Q: What does PBEsol give for HfO2: polar orthorhombic HfO2 with 1 C and 1 Zr added, and 1 Hf and 2 O removed, in charge state +2, structure 1e5ea7?
A: The ΔE vs. initial structure is 0.94 eV.

Q: What does r²SCAN give for Si: silicon with 1 As and 2 C added, and 2 Si removed, structure 578a2c?
A: The ΔE vs. initial structure is -0.37 eV.

Task: estimate the PBEsol result for SiO2: α-quartz with 1 N added and 2 O removed, in charge state +1, structure b4b0fb.
Answer: ΔE vs. initial structure -1.37 eV

Task: estimate the r²SCAN result for SiC: 4H-SiC with 3 C and 1 H added, and 1 Si removed, in charge state +1, structure e616f9.
Answer: ΔE vs. initial structure -1.23 eV

Task: estimate the PBEsol result for GaN: the GaN(10−10) surface with 1 B and 2 O added, and 1 N removed, structure 04ff52.
Answer: ΔE vs. initial structure -4.56 eV